Calculations on LiHgPuO₅ [No. 15] with r2SCAN yield a nearest neighbours (Pu–O) of 1.81 Å, a nearest neighbours (Li–O) of 1.96 Å and a nearest neighbours (Hg–O) of 2.00 Å.
With r2SCAN+U, we obtain for Sr4LaMn5O13 [P2/m] a nearest neighbours (Mn–O) of 1.87 Å, a nearest neighbours (Sr–O) of 2.54 Å and a nearest neighbours (La–O) of 2.66 Å.
Calculations on Zr₃Co₂Zn₉ [No. 71] with r2SCAN yield a nearest neighbours (Zn–Zn) of 2.43 Å, a nearest neighbours (Co–Zn) of 2.50 Å, a nearest neighbours (Zr–Co) of 2.66 Å and a nearest neighbours (Zr–Zn) of 2.91 Å.
Calculations on MnFe₁₅ [No. 221] with r2SCAN yield a nearest neighbours (Fe–Fe) of 2.45 Å and a nearest neighbours (Mn–Fe) of 2.51 Å.
Calculations on Sr4N2HBr [R-3m] with r2SCAN yield a nearest neighbours (Sr–N) of 2.61 Å, a nearest neighbours (Sr–H) of 2.86 Å and a nearest neighbours (Sr–Br) of 3.25 Å.
With r2SCAN, we obtain for Mg₈PtSn₂ [No. 71] a nearest neighbours (Mg–Pt) of 2.60 Å, a nearest neighbours (Mg–Sn) of 3.00 Å and a nearest neighbours (Mg–Mg) of 3.01 Å.
With r2SCAN, we obtain for K2MgSiO4 [Pca21] a nearest neighbours (Si–O) of 1.63 Å, a nearest neighbours (Mg–O) of 1.93 Å and a nearest neighbours (K–O) of 2.64 Å.
Calculations on RaPa₂S₆ [No. 162] with r2SCAN+rVV10 yield a nearest neighbours (Pa–S) of 2.64 Å and a nearest neighbours (Ra–S) of 3.24 Å.
Calculations on Zr3RuGa3Ge2 [P-62m] with r2SCAN yield a nearest neighbours (Ru–Ga) of 2.57 Å, a nearest neighbours (Ga–Ge) of 2.61 Å and a nearest neighbours (Zr–Ru) of 2.75 Å.
With r2SCAN, we obtain for InIr₃Te₅ [No. 10] a nearest neighbours (Ir–Te) of 2.58 Å and a nearest neighbours (In–Ir) of 2.74 Å.
With r2SCAN, we obtain for ReSbO₆ [No. 11] a nearest neighbours (Re–O) of 1.84 Å and a nearest neighbours (Sb–O) of 1.92 Å.
Calculations on Y5Ga2Si2 [Cmce] with r2SCAN yield a nearest neighbours (Si–Si) of 2.50 Å, a nearest neighbours (Y–Ga) of 2.99 Å and a nearest neighbours (Y–Si) of 3.01 Å.
With r2SCAN, we obtain for Mg₂RhGeSi [No. 12] a nearest neighbours (Rh–Si) of 2.34 Å, a nearest neighbours (Ge–Ge) of 2.50 Å, a nearest neighbours (Mg–Ge) of 2.79 Å and a nearest neighbours (Mg–Si) of 2.81 Å.
Calculations on RhZn₆ [No. 65] with r2SCAN yield a nearest neighbours (Rh–Zn) of 2.58 Å and a nearest neighbours (Zn–Zn) of 2.58 Å.
With r2SCAN+rVV10, we obtain for Rb₃Y₃NpS₈ [No. 166] a nearest neighbours (Np–S) of 2.71 Å, a nearest neighbours (Y–S) of 2.75 Å and a nearest neighbours (Rb–S) of 3.32 Å.
Calculations on GaCrAsO₆ [No. 102] with r2SCAN+U yield a nearest neighbours (As–O) of 1.83 Å, a nearest neighbours (Cr–O) of 1.90 Å and a nearest neighbours (Ga–O) of 1.95 Å.
Calculations on K₂ThSi₃O₉ [No. 176] with r2SCAN yield a nearest neighbours (Si–O) of 1.61 Å, a nearest neighbours (Th–O) of 2.31 Å and a nearest neighbours (K–O) of 2.81 Å.
Calculations on Rh₃Au₂In₈ [No. 65] with r2SCAN yield a nearest neighbours (Rh–In) of 2.73 Å and a nearest neighbours (Au–In) of 2.79 Å.
Calculations on C₁₆H₁₈Br₂N₂Zn [No. 11] with r2SCAN+rVV10 yield a nearest neighbours (H–C) of 1.08 Å, a nearest neighbours (N–C) of 1.29 Å, a nearest neighbours (C–C) of 1.38 Å, a nearest neighbours (N–Zn) of 2.03 Å and a nearest neighbours (Zn–Br) of 2.33 Å.
With r2SCAN, we obtain for Ag₇Zn₂In₂ [No. 44] a nearest neighbours (Ag–Zn) of 2.65 Å, a nearest neighbours (Zn–Zn) of 2.69 Å, a nearest neighbours (Ag–In) of 2.77 Å and a nearest neighbours (Ag–Ag) of 2.79 Å.
Calculations on CsSn₄O₈ [No. 87] with r2SCAN yield a nearest neighbours (Sn–O) of 2.07 Å and a nearest neighbours (Cs–O) of 3.26 Å.
Calculations on La₃SnO₃ [No. 12] with r2SCAN yield a nearest neighbours (La–O) of 2.34 Å and a nearest neighbours (La–Sn) of 3.45 Å.
Calculations on Yb₂Mn₁₂P₇ [No. 174] with r2SCAN yield a nearest neighbours (Mn–P) of 2.30 Å and a nearest neighbours (Yb–P) of 2.87 Å.
With r2SCAN, we obtain for YNiGa₂ [No. 65] a nearest neighbours (Ni–Ga) of 2.33 Å and a nearest neighbours (Y–Ga) of 3.09 Å.